Simulation summary

compound & space group & case & theory & result \\
\hline
Ga3CoSc3Ge2 & #157 & - & r2SCAN meta-GGA & unit-cell parameter a 6.633 Å; lattice parameter c 3.941 Å \\
Ti4TaN4 & I4/m & W substituting for Ti, 1 in 16 & r2SCAN meta-GGA & unit-cell parameter a 6.692 Å; lattice parameter c 4.272 Å; average bond length at the dopant site (5 nearest neighbors) 2.158 Å; ΔV/V (per-atom volumes) 0.023 % \\
CaLa2CoBi & P2/m & Ce substituting for La, 1 in 12 & r2SCAN meta-GGA & unit-cell parameter a 5.141 Å; length of lattice vector b 5.066 Å; lattice parameter c 5.612 Å; average bond length at the dopant site (2 nearest neighbors) 2.136 Å; ΔV/V (per-atom volumes) 0.214 % \\
Mn3Sr2As2O2 & #12 & - & r2SCAN meta-GGA & unit-cell parameter a 5.831 Å; length of lattice vector b 5.831 Å; lattice parameter c 9.973 Å \\
Ca3Zn2Ga9 & C2/m & - & r2SCAN meta-GGA & unit-cell parameter a 13.39 Å; length of lattice vector b 9.790 Å; lattice parameter c 4.291 Å \\
B3As2Sb & #119 & - & r2SCAN meta-GGA & unit-cell parameter a 3.494 Å; lattice parameter c 14.88 Å \\
AlTlLi2Se4 & #5 & - & DFT (PBEsol) & unit-cell parameter a 8.389 Å; length of lattice vector b 11.34 Å; lattice parameter c 5.933 Å; ρ_calc 4.669 g/cc; avg. NN distance rNN 2.466 Å; average distance from Se to its 4 nearest neighbors 2.535 Å \\
Fe11Si5 & Pm-3m & Sb substituting for Fe (next to 8 Fe), 1 in 22 & DFT (PBEsol) & unit-cell parameter a 5.548 Å; average bond length at the dopant site (8 nearest neighbors) 2.449 Å; ΔV/V (per-atom volumes) 2.515 % \\